Simulation summary

Q: What does HSE06 on r2SCAN geometries give for an O atom (bonded to 1 In and 3 Ga at 1.95 to 2.34 Å) in amorphous In-Ga oxide (In:Ga = 2:1) (defect-free, quenched sample 3) (remark: such values missed their lab check; a learned potential made the glass; the sign means little, as η is near 1)?
A: The ¹⁷O quadrupole coupling C_Q (eQV_zz/h) is -2.32 MHz.